Calculated properties

Calculations on the initial uptake of tetrakis(dimethylamido)hafnium after the inhibitor bis(dimethylamino)dimethylsilane (100 Pa; a layer with a one-molecule gap in each cell wherever it stays) on pristine Mo(110) compared to a-HfO₂ with a surface OH density of 6.7 per nm² (precursor at 10 Pa) with transition-state theory on r²SCAN+rVV10 (no better than guessing on published processes) (remark: this method missed its lab check on sticking probabilities; first steps on ideal surfaces, not a film's selectivity; one patch of a glass that a learned potential made; this approach missed its lab check on selectivity; uptake on HfO2 may be too high; uptake on Mo(110) may be too high) yield a log10[uptake rate on Mo(110) / uptake rate on HfO₂] at 150 °C of 0.0, a log10[uptake rate on Mo(110) / uptake rate on HfO₂] at 250 °C of -0.9 and a log10[uptake rate on Mo(110) / uptake rate on HfO₂] at 350 °C of -2.3.